DFT results

| Formula | Symmetry | Functional | Theoretical E_gap [eV] |
|---|---|---|---|
| Na2CdSiSe4 | I-4, No. 82 | HSE06 | 2.96 |
| tungsten zirconium titanium nitride (WZr2TiN4) | Pmm2, No. 25 | PBEsol | 0.00 |